Task: estimate the HSE06 hybrid DFT result for the (100) surface of Pb3CdS4 (space group Imm2) (4.1 Å film).
Answer: calculated bandgap 2.92 eV

Q: What does MACE-MPA-0 (machine-learned potential) give for a (110)-oriented monoclinic zirconium(IV) oxide surface (7.3-Å-thick slab)?
A: The specific surface energy is 1.04 J/m².
In experiments on ZrO2 (monoclinic, P21/c), the mean surface energy is 2.9 J/m² (surface enthalpy, hydrated surface, averaged over facets, calorimetry on nanoparticles).

Task: estimate the MN15-L result for neutral C at an interstitial site in Sc2HfN3 (space group P-3m1, No. 164) (supercell of 24 atoms).
Answer: average DOS within approximately ±0.4 eV of the Fermi level 0.168 states/eV per atom

Q: What does r2SCAN meta-GGA give for Cl substituting for O (next to 1 Ge and 1 Si) in GeSiN2O (space group Pc) (1 in 8)?
A: The total spin magnetic moment of the cell is 1 μB and the maximum local spin moment is 0.183 μB.

Task: estimate the r2SCAN meta-GGA result for FePb2 (space group I4/mcm, No. 140).
Answer: net magnetization 0.94 Bohr magnetons per atom

Q: What does MS1 give for K substituting for Ba (site 2 of 2) in Ba3ZrFe2O9 (space group P-3m1) (1 in 9) (remark: doubtful: the cells may differ in a second way, such as a distortion that only some of them made, so their differences needn't come from the stated change)?
A: The maximum local spin moment is 3.943 μB.

Q: What does HSE06 hybrid DFT give for the (100) surface of Cd4HgSe5 (space group I-4m2) (4.3 Å film)?
A: The ionization energy is 6.14 eV.

Task: estimate the HSE06 hybrid DFT result for the neutral Se self-interstitial in Ta3CrSe8 (space group P-6m2, No. 187) (supercell of 36 atoms) (remark: not the ground state).
Answer: total spin magnetic moment of the cell 11.53 μB and maximum local spin moment 3.070 μB

Task: estimate the HSE06 hybrid DFT result for a (11-20)-oriented Rb2KAt3 surface (space group P-3m1, No. 164) (7.8-Å-thick slab).
Answer: calculated smallest direct gap 3.482 eV

Task: estimate the HSEsol result for Se replacing Te in MgPd7As2Te2 (space group I4/mmm, No. 139) (on 1 of 4 sublattice sites).
Answer: average DOS within approximately ±0.4 eV of the Fermi level 0.324 states/eV per atom

Task: estimate the DFT (PBEsol) result for Ta5Nb2 (space group I4/mmm, No. 139).
Answer: bulk modulus K 201 GPa

Task: estimate the r2SCAN meta-GGA result for O replacing S (next to 4 Sn and 2 Sr) in SrSnS2 (space group Pmc21, No. 26) (on 1 of 16 sublattice sites) (remark: doubtful: it includes the strain energy of another functional's geometry).
Answer: substitution energy -0.96 eV

Task: estimate the r2SCAN+D3(BJ) result for TiPt3S3Te3Se2 (space group Cm).
Answer: average DOS within approximately ±0.4 eV of the Fermi level 0.195 states/eV per atom and energy of mixing ΔE_mix (reference states: TiPt3S3Se5 and TiPt3S3Te5, both in space group Cm) 5.223 meV/atom

Task: estimate the BEEF-vdW result for Ba2AuZn3 (space group Fmmm, No. 69).
Answer: average DOS within approximately ±0.4 eV of the Fermi level 0.714 states/eV per atom

Q: What does HSE06 hybrid DFT give for the (010) surface of Co2PtNi3 (space group Amm2) (3.9 Å film)?
A: The calculated bandgap is 0.00 eV.

Task: estimate the r2SCAN+SOC result for Cd replacing In in HfPdAgIn (space group F-43m, No. 216) (on 1 of 8 sublattice sites).
Answer: average DOS within approximately ±0.4 eV of the Fermi level 0.405 states/eV per atom

Q: What does r2SCANh give for Ba2Se3 (space group Cmc21, No. 36)?
A: The calculated largest eigenvalue gap in the neighborhood of the Fermi level is 2.201 eV and the calculated energy of the lowest unoccupied state relative to the highest occupied state is 2.201 eV.

Task: estimate the r2SCAN+rVV10 result for the (100) surface of Sr2NiO3Cl (space group P4/nmm) (9.5 Å film).
Answer: workfunction 4.56 eV

Q: What does HSE12 give for Ba5Bi2O2 (space group C2/m, No. 12)?
A: The calculated bandgap is 1.61 eV.

Q: What does DFT-LDA give for a neutral Hf-on-Zr antisite (site 2 of 2) in HfZr2TaSe8 (space group P2/m, No. 10) (supercell of 24 atoms)?
A: The average DOS within approximately ±0.4 eV of the Fermi level is 0.329 states/eV per atom.

Task: estimate the HSE06 hybrid DFT result for a (100)-oriented Cd3Zn2Se2Te3 surface (space group Imm2, No. 44) (6.5-Å-thick slab).
Answer: ⟨d_NN⟩ 2.616 Å, separation of the film's two opposite outermost atomic planes 5.011 Å and minimum interatomic distance 2.430 Å

Task: estimate the HSE06 hybrid DFT result for WCo3Al2 (space group P4/mmm, No. 123).
Answer: average DOS within approximately ±0.2 eV of the Fermi level 0.170 states/eV per atom

Q: What does r2SCAN meta-GGA give for a neutral missing Sc atom in MgScZn3 (space group P21/m, No. 11) (40-atom supercell, elemental reference states)?
A: The energy of formation is 2.57 eV.

Q: What does r2SCAN+rVV10 give for neutral Li at an interstitial site in Cs2ZrBr5I (space group I4mm, No. 107) (supercell of 36 atoms) (remark: doubtful)?
A: The total spin magnetic moment of the cell is 1 μB and the maximum local spin moment is 0.257 μB.